Simulation summary

BaHg2F8 (I422) was studied in r2SCAN meta-GGA, where its mean Bader basin volume (Ba) equals 24.9 Å³, its mean Bader basin volume (Hg) equals 16.7 Å³ and its mean Bader basin volume (F) equals 15.7 Å³. TiZrAgS4 (Imm2, No. 44) was studied in r2SCAN meta-GGA, where its mean Bader basin volume (Ag) equals 21.1 Å³, its mean Bader basin volume (Zr) equals 12.8 Å³, its mean Bader basin volume (Ti) equals 9.7 Å³ and its mean Bader basin volume (S) equals 25.6 Å³. Within r2SCAN meta-GGA, InSc3S (Pnma, No. 62) is found to have a mean Bader basin volume (Sc) of 14.0 Å³, a mean Bader basin volume (In) of 39.6 Å³ and a mean Bader basin volume (S) of 24.9 Å³. Within r2SCAN meta-GGA, HfTiMo4 (F-43m) is found to have a mean Bader basin volume (Hf) of 14.9 Å³, a mean Bader basin volume (Ti) of 11.6 Å³ and a mean Bader basin volume (Mo) of 19.4 Å³.